Computed values

Formula, Space group, Method, Result
monoclinic Sn3Na4S8, #15, DFT-r2SCAN, tin 5s occupation number per atom 1.2; occupied Sn 5s band center relative to the valence band maximum -7.70 eV; tin 5p occupation number per atom 2.0; sulfur 3p occupation number per atom 4.8; occupied S 3p band center relative to the valence band maximum -1.59 eV
rhombohedral InKH, #166, r²SCAN+rVV10, potassium 3p occupation number per atom 6.0; E_F-referenced center of mass of the occupied K 3p partial DOS -15.67 eV; indium 5s occupation number per atom 1.2; E_F-referenced center of mass of the occupied In 5s partial DOS -5.89 eV; indium 5p occupation number per atom 2.3; E_F-referenced center of mass of the occupied In 5p partial DOS -2.64 eV
triclinic Bi4O5F2, #2, DFT-r2SCAN, bismuth 6s occupation number per atom 1.7; occupied Bi 6s band center relative to the valence band maximum -8.56 eV; bismuth 6p occupation number per atom 1.3; occupied Bi 6p band center relative to the valence band maximum -3.74 eV; oxygen 2p occupation number per atom 5.0; occupied O 2p band center relative to the valence band maximum -2.58 eV
LaSbF8, P21/m, DFT-r2SCAN, lanthanum 5d occupation number per atom 0.9; occupied La 5d band center relative to the valence band maximum -1.96 eV; lanthanum 4f occupation number per atom 0.2; occupied La 4f band center relative to the valence band maximum -1.04 eV; antimony 5s occupation number per atom 0.6; occupied Sb 5s band center relative to the valence band maximum -7.72 eV